monoclinic La2PdSn3 (space group Cm, no. 8) | DFT (r2SCAN) | formation energy: -0.82 eV per atom